First-principles data

[DFT-PBEsol] Fe4Co3 (100) surface [I4/mmm, tetragonal], 5.6 Å thick: DOS within ~0.2 eV of E_F = 0.853 states/eV per atom, spin polarization near E_F = -50.16 %, largest single-site spin moment (m_max) = 2.932 μ_B
[DFT (LDA)] MoRu3Al2 [P4/mmm], (110) surface, 8.4 Å film: DOS within ~0.2 eV of E_F = 0.694 states/eV per atom